Simulation summary

Ag2NiF4 (#55) was studied in r2SCAN+U shifted to the HSE06 gap, where its direct absorption edge (α = 1 μm⁻¹) equals 3.67 eV, its calculated absorption edge offset above E_g equals 0.98 eV, its direct absorption edge (α = 10 μm⁻¹) equals 4.69 eV, its α_dir(589 nm) equals 0.00 per μm and its ideal solar cell efficiency η (thickness L = 0.5 μm, direct absorption) equals 0.8 %. Rb2Na3IO6 (#12) was studied in r2SCAN shifted to the HSE06 gap, where its direct absorption edge (α = 1 μm⁻¹) equals 4.71 eV, its calculated absorption edge offset above E_g equals 0.74 eV, its direct absorption edge (α = 10 μm⁻¹) equals 5.37 eV, its α_dir(589 nm) equals 0.00 per μm and its ideal solar cell efficiency η (thickness L = 0.5 μm, direct absorption) equals 0.0 %. Within r2SCAN+U shifted to the HSE06 gap, MgMnP2O7 (#2) is found to have a direct absorption edge (α = 1 μm⁻¹) of 6.00 eV, a calculated absorption edge offset above E_g of 0.75 eV, a direct absorption edge (α = 10 μm⁻¹) of 7.85 eV, an α_dir(589 nm) of 0.00 per μm and an ideal solar cell efficiency η (thickness L = 0.5 μm, direct absorption) of 0.0 %. AgInW2O8 (#15) was studied in r2SCAN shifted to the HSE06 gap, where its direct absorption edge (α = 1 μm⁻¹) equals 3.38 eV, its calculated absorption edge offset above E_g equals 0.09 eV, its direct absorption edge (α = 10 μm⁻¹) equals 3.79 eV, its α_dir(589 nm) equals 0.00 per μm and its ideal solar cell efficiency η (thickness L = 0.5 μm, direct absorption) equals 1.7 %. SrCuP2O7 (#14) was studied in r2SCAN shifted to the HSE06 gap, where its direct absorption edge (α = 1 μm⁻¹) equals 4.39 eV, its calculated absorption edge offset above E_g equals 0.03 eV, its direct absorption edge (α = 10 μm⁻¹) equals 5.12 eV, its α_dir(589 nm) equals 0.00 per μm and its ideal solar cell efficiency η (thickness L = 0.5 μm, direct absorption) equals 0.0 %. Fr2NaGaF6 (#166) was studied in r2SCAN shifted to the HSE06 gap, where its direct absorption edge (α = 1 μm⁻¹) equals 8.06 eV, its calculated absorption edge offset above E_g equals 0.09 eV, its direct absorption edge (α = 10 μm⁻¹) equals 8.76 eV, its α_dir(589 nm) equals 0.00 per μm and its ideal solar cell efficiency η (thickness L = 0.5 μm, direct absorption) equals 0.0 %. Within r2SCAN shifted to the HSE06 gap, Ga2(SeO4)3 (#148) is found to have a direct absorption edge (α = 1 μm⁻¹) of 5.55 eV, a calculated absorption edge offset above E_g of 0.63 eV, a direct absorption edge (α = 10 μm⁻¹) of 6.04 eV, an α_dir(589 nm) of 0.00 per μm and an ideal solar cell efficiency η (thickness L = 0.5 μm, direct absorption) of 0.0 %. SrMg3GeN4 (#88) was studied in r2SCAN shifted to the HSE06 gap, where its direct absorption edge (α = 1 μm⁻¹) equals 3.56 eV, its calculated absorption edge offset above E_g equals 0.14 eV, its direct absorption edge (α = 10 μm⁻¹) equals 4.44 eV, its α_dir(589 nm) equals 0.00 per μm and its ideal solar cell efficiency η (thickness L = 0.5 μm, direct absorption) equals 1.0 %. Within r2SCAN+U shifted to the HSE06 gap, NaLiFe2Si4O12 (#5) is found to have a direct absorption edge (α = 1 μm⁻¹) of 4.15 eV, a calculated absorption edge offset above E_g of 0.12 eV, a direct absorption edge (α = 10 μm⁻¹) of 4.61 eV, an α_dir(589 nm) of 0.00 per μm and an ideal solar cell efficiency η (thickness L = 0.5 μm, direct absorption) of 0.0 %. Within r2SCAN+rVV10 shifted to the HSE06 gap, C16H14N4OS (#2) is found to have a direct absorption edge (α = 1 μm⁻¹) of 4.12 eV, a calculated absorption edge offset above E_g of 0.26 eV, a direct absorption edge (α = 10 μm⁻¹) of 4.46 eV, an α_dir(589 nm) of 0.00 per μm and an ideal solar cell efficiency η (thickness L = 0.5 μm, direct absorption) of 0.0 %. CaSnO3 (#167) was studied in r2SCAN shifted to the HSE06 gap, where its direct absorption edge (α = 1 μm⁻¹) equals 4.33 eV, its calculated absorption edge offset above E_g equals 0.25 eV, its direct absorption edge (α = 10 μm⁻¹) equals 4.97 eV, its α_dir(589 nm) equals 0.00 per μm and its ideal solar cell efficiency η (thickness L = 0.5 μm, direct absorption) equals 0.0 %. CaCoF5 (#8) was studied in r2SCAN+U shifted to the HSE06 gap, where its direct absorption edge (α = 1 μm⁻¹) equals 4.38 eV, its calculated absorption edge offset above E_g equals 0.05 eV, its direct absorption edge (α = 10 μm⁻¹) equals 4.47 eV, its α_dir(589 nm) equals 0.00 per μm and its ideal solar cell efficiency η (thickness L = 0.5 μm, direct absorption) equals 0.0 %.